DFT results

With PBE+D3, we obtain for zinc-blende gallium(III) antimonide (space group F-43m, No. 216) ((110)-plane biaxial strain: +1.5%) a strain energy of 3.918 meV/atom and a mean in-plane normal stress in the tension-positive convention of 1.512 GPa. Calculations on KNbS2 (space group P63/mmc, No. 194) with HSE06@PBE yield a theoretical smallest valence-to-conduction band gap at the same k-point of 1.733 eV. Calculations on Al3Sb2As (space group I-4m2, No. 119) with PBEsol (remark: without LO-TO splitting) yield a highest-frequency Γ mode without LO–TO splitting of 349 cm-1. With PET-OMat-S+D3(BJ) (machine-learned potential), we obtain for BeZnSeTe (space group P3m1, No. 156) ((0001)-plane biaxial strain: -1%) a volume per atom of 21.8 A^3/atom.